At the r2SCAN level, vanadium replacing Ti paired with a Ti-site vacancy in NTi (in the lowest form on its migration path) (remark: not checked against measurements) shows a local moment on the solute of 1.5 μB and a change in the total moment from the defect of 1.4 μB.